Simulation summary

Formula; System; Functional; Remark; Initial-state XPS shift of the Al 2p line relative to its mean position within the amorphous Al₂O₃ [eV]
Al₂O₃/GaAs(001) stack (As-terminated substrate); model's only Al atom bonded to six O in the amorphous Al2O3 in a stack; PBEsol on HSE06 geometries; "atoms' shifts narrowly missed their lab check; one small model of the interface; the frozen core made Al's shifts 12% off in test molecules"; -0.04